DFT results

With r²SCAN+U+rVV10, we obtain for triclinic MnInF₃ (P1̄, no. 2) a size of the In NMR quadrupolar coupling CQ of 136 MHz and a position of the highest-frequency peak in the indium NQR spectrum of 21.9 MHz.
Calculations on ScNi2IrB (P4/mmm) with r2SCAN yield a size of the Ni NMR quadrupolar coupling CQ of 8.29 MHz, a position of the highest-frequency peak in the nickel NQR spectrum of 4.20 MHz, a main component Vzz of the EFG tensor at B of -0.49 ×10²¹ V/m², an EFG asymmetry (B) of 0.00, a size of the B NMR quadrupolar coupling CQ of 0.480 MHz and a position of the highest-frequency peak in the boron NQR spectrum of 0.240 MHz.
With r2SCAN, we obtain for BaAg3Ge (I4mm) a size of the Ge NMR quadrupolar coupling CQ of 20.9 MHz and a position of the highest-frequency peak in the germanium NQR spectrum of 3.48 MHz.
With r2SCAN, we obtain for La2Pt3ZnP4 (P-4m2) a size of the Zn NMR quadrupolar coupling CQ of 7.59 MHz and a position of the highest-frequency peak in the zinc NQR spectrum of 2.28 MHz.
With r²SCAN+rVV10, we obtain for K6Na3AlSb4 (P63/mmc) a size of the Na NMR quadrupolar coupling CQ of 1.15 MHz, a position of the highest-frequency peak in the sodium NQR spectrum of 0.633 MHz, a main component Vzz of the EFG tensor at Al of 4.16 ×10²¹ V/m², an EFG asymmetry (Al) of 0.00, a size of the Al NMR quadrupolar coupling CQ of 14.7 MHz and a position of the highest-frequency peak in the aluminum NQR spectrum of 4.42 MHz.
Calculations on Mg6Pd10Cu (P-31m) with r2SCAN yield a size of the Cu NMR quadrupolar coupling CQ of 1.49 MHz and a position of the highest-frequency peak in the copper NQR spectrum of 0.747 MHz.
With r2SCAN, we obtain for orthorhombic CaNiAg (Imma, no. 74) a size of the Ni NMR quadrupolar coupling CQ of 9.65 MHz, a position of the highest-frequency peak in the nickel NQR spectrum of 5.11 MHz, a main component Vzz of the EFG tensor at Ag of -12.6 ×10²¹ V/m² and an EFG asymmetry (Ag) of 0.07.
Calculations on PbMgMnBr6 (P-31c) with r²SCAN+U+rVV10 yield a size of the Br NMR quadrupolar coupling CQ of 130 MHz and a position of the highest-frequency peak in the bromine NQR spectrum of 68.6 MHz.
With r²SCAN+rVV10, we obtain for orthorhombic Ca₃BiAs (Pmmn, no. 59) a size of the As NMR quadrupolar coupling CQ of 19.3 MHz and a position of the highest-frequency peak in the arsenic NQR spectrum of 11.1 MHz.
With r2SCAN, we obtain for rhombohedral ScMg₈Pd₆ (R3̄, no. 148) a size of the Pd NMR quadrupolar coupling CQ of 90.6 MHz and a position of the highest-frequency peak in the palladium NQR spectrum of 27.2 MHz.
With r²SCAN+U, we obtain for Sr2GaWO6 (P21/c) a size of the Ga NMR quadrupolar coupling CQ of 19.1 MHz, a position of the highest-frequency peak in the gallium NQR spectrum of 9.74 MHz, a main component Vzz of the EFG tensor at W of 8.69 ×10²¹ V/m² and an EFG asymmetry (W) of 0.15.
With r2SCAN, we obtain for monoclinic Eu₂InNbO₆ (P2₁/c, no. 14) a size of the In NMR quadrupolar coupling CQ of 23.0 MHz, a position of the highest-frequency peak in the indium NQR spectrum of 3.50 MHz, a main component Vzz of the EFG tensor at Nb of -1.99 ×10²¹ V/m², an EFG asymmetry (Nb) of 0.48, a size of the Nb NMR quadrupolar coupling CQ of 15.4 MHz and a position of the highest-frequency peak in the niobium NQR spectrum of 2.52 MHz.
With r2SCAN, we obtain for Ba2CuAu3Ge4 (P-4m2) a size of the Cu NMR quadrupolar coupling CQ of 1.72 MHz and a position of the highest-frequency peak in the copper NQR spectrum of 0.858 MHz.
Calculations on tetragonal Hf₂MnGa (P4/mmm, no. 123) with r2SCAN yield a size of the Mn NMR quadrupolar coupling CQ of 23.6 MHz, a position of the highest-frequency peak in the manganese NQR spectrum of 7.08 MHz, a main component Vzz of the EFG tensor at Ga of -1.02 ×10²¹ V/m², an EFG asymmetry (Ga) of 0.00, a size of the Ga NMR quadrupolar coupling CQ of 4.20 MHz and a position of the highest-frequency peak in the gallium NQR spectrum of 2.10 MHz.
Calculations on TiN (P63/mmc) with r2SCAN yield a size of the N NMR quadrupolar coupling CQ of 0.303 MHz and a position of the highest-frequency peak in the nitrogen NQR spectrum of 0.227 MHz.
Calculations on tetragonal ordered Zr₀.₅Ti₀.₅In₀.₅Al₀.₅ (P4mm, no. 99) with r2SCAN yield a size of the Ti NMR quadrupolar coupling CQ of 17.3 MHz, a position of the highest-frequency peak in the titanium NQR spectrum of 3.71 MHz, a main component Vzz of the EFG tensor at In of -13.3 ×10²¹ V/m², an EFG asymmetry (In) of 0.00, a size of the In NMR quadrupolar coupling CQ of 248 MHz and a position of the highest-frequency peak in the indium NQR spectrum of 41.3 MHz.
Calculations on trigonal CuZnSe₂ (P3m1, no. 156) with r2SCAN yield a size of the Zn NMR quadrupolar coupling CQ of 0.584 MHz and a position of the highest-frequency peak in the zinc NQR spectrum of 0.175 MHz.
Calculations on tetragonal CoPdPtAu (P4mm, no. 99) with r2SCAN yield a size of the Pd NMR quadrupolar coupling CQ of 35.7 MHz and a position of the highest-frequency peak in the palladium NQR spectrum of 10.7 MHz.
Calculations on tetragonal Sr₂Pt₄AlSi₃ (P4̄m2, no. 115) with r2SCAN yield a size of the Al NMR quadrupolar coupling CQ of 2.61 MHz and a position of the highest-frequency peak in the aluminum NQR spectrum of 0.784 MHz.
Calculations on orthorhombic TiAuZnAl (Pmmm, no. 47) with r2SCAN yield a size of the Zn NMR quadrupolar coupling CQ of 10.1 MHz, a position of the highest-frequency peak in the zinc NQR spectrum of 2.80 MHz, a main component Vzz of the EFG tensor at Al of 2.21 ×10²¹ V/m², an EFG asymmetry (Al) of 0.27, a size of the Al NMR quadrupolar coupling CQ of 7.85 MHz and a position of the highest-frequency peak in the aluminum NQR spectrum of 2.32 MHz.
Calculations on K2EuMgSb2 (Pmc21) with r²SCAN+rVV10 yield a size of the Mg NMR quadrupolar coupling CQ of 3.45 MHz and a position of the highest-frequency peak in the magnesium NQR spectrum of 0.940 MHz.
With r²SCAN+rVV10, we obtain for monoclinic C₆H₆NNaO₃S (P2₁/c, no. 14) a size of the N NMR quadrupolar coupling CQ of 3.98 MHz, a position of the highest-frequency peak in the nitrogen NQR spectrum of 3.32 MHz, a main component Vzz of the EFG tensor at S of -1.44 ×10²¹ V/m², an EFG asymmetry (S) of 0.53, a size of the S NMR quadrupolar coupling CQ of 2.42 MHz and a position of the highest-frequency peak in the sulfur NQR spectrum of 1.26 MHz.
Calculations on orthorhombic Sc₂Ir₃Al (Cmmm, no. 65) with r2SCAN yield a size of the Al NMR quadrupolar coupling CQ of 3.10 MHz and a position of the highest-frequency peak in the aluminum NQR spectrum of 0.835 MHz.
Calculations on tetragonal Ba₃Sc₂O₅S (P4/mmm, no. 123) with r2SCAN yield a size of the S NMR quadrupolar coupling CQ of 5.88 MHz and a position of the highest-frequency peak in the sulfur NQR spectrum of 2.94 MHz.